Calculated properties

amorphous Ta2O5 with 4.7 OH per nm², reaction O-H* + MoOCl4 → O-MoOCl3* + HCl, 1.27 nm² cell by ωB97M-V//r²SCAN+rVV10 (remark: r2SCAN+rVV10 missed its lab check on barriers; a lower path may exist; a proton moves first, over the path's highest saddle; one patch of a glass that a learned potential made; the slab has a lower form) -> transition-state energy of a proton's move on adsorption (relative to the separated reactants) -1.19 eV